Calculated properties

Formula, Symmetry, System, Functional, Remark, Result
BaSrAs2, "P-6m2, hexagonal", at the lattice parameters of BaCaAs2, r²SCAN, -, mean NN distance 2.893 Å; average distance from the Sr site to its 6 nearest neighbors 3.047 Å
Zr2SSe2Te, "P3m1, trigonal", at the lattice parameters of Ge2SSe2Te, r2SCAN+rVV10, -, mean NN distance 2.639 Å; mean distance between the Zr site and its first-shell neighbors 2.600 Å
La4AsPI4, "C2/m, monoclinic", at the lattice parameters of La4AsPBr4, r2SCAN+D3(BJ), -, mean NN distance 3.034 Å; average distance from the I site to its 3 nearest neighbors 3.199 Å
ZnTe, -, strained +1.5% in shear between [110] and [001], r²SCAN, -, mean NN distance 2.641 Å; minimum first-shell distance around Zn 2.641 Å; distance from zinc to the furthest atom in its first coordination sphere 2.654 Å
InAl3N4, P3m1, "+2.4% biaxial strain in the (0001) plane, other dimensions held", r²SCAN, -, mean NN distance 1.929 Å; minimum first-shell distance around In 2.090 Å; distance from indium to the furthest atom in its first coordination sphere 2.225 Å
VSb2, I4/mcm, on the lattice of FeSb2, r²SCAN, -, mean NN distance 2.845 Å; average distance from the V site to its 10 nearest neighbors 2.856 Å
MgCdGe2P4, "I-4, tetragonal", at the lattice parameters of MgCdSi2P4, r²SCAN, -, mean NN distance 2.345 Å; average distance from the Ge site to its 4 nearest neighbors 2.293 Å
CsAuZnSe2, Cmme, +1.12% shear strain between [001] and [100], r²SCAN, -, mean NN distance 2.715 Å; minimum first-shell distance around Cs 3.754 Å; distance from cesium to the furthest atom in its first coordination sphere 3.814 Å
Ga4Te3Se, P3m1, +0.75% shear strain between [0001] and [11-20], HSE06+D3, -, mean NN distance 2.531 Å; minimum first-shell distance around Se 2.536 Å; distance from selenium to the furthest atom in its first coordination sphere 2.536 Å
Ba2O5I, "C2, monoclinic", -, r²SCAN, doubtful: two programs disagree under PBEsol, mean NN distance 2.085 Å; unit-cell parameter a 11.16 Å; c 6.996 Å
CaHgO2, P63/mmc, -, r²SCAN, doubtful: two programs disagree under PBEsol, mean NN distance 2.065 Å
2H-SiC, -, "uniaxial ε_[0001] = -4.5%, ε⊥ = 0", r²SCAN, -, mean NN distance 1.840 Å; minimum first-shell distance around C 1.840 Å; distance from carbon to the furthest atom in its first coordination sphere 1.864 Å
Te2P2S, "R-3m, rhombohedral", at the lattice parameters of Te2As2S, HSE06+D3, -, mean NN distance 2.670 Å; average distance from the P site to its 6 nearest neighbors 2.674 Å
Ti3Si4, "I4/mmm, tetragonal", at the lattice parameters of W3Si4, r²SCAN, -, mean NN distance 2.600 Å; mean distance between the Ti site and its first-shell neighbors 2.767 Å
Ge3Si5, "R3m, rhombohedral", at the lattice parameters of Sn3Si5, r²SCAN, -, mean NN distance 2.532 Å; average distance from the Ge site to its 4 nearest neighbors 2.553 Å
TeO2, Fdd2, +4.5% shear strain between [100] and [010], HSE06, -, mean NN distance 1.871 Å; minimum first-shell distance around Te 1.864 Å; distance from tellurium to the furthest atom in its first coordination sphere 2.140 Å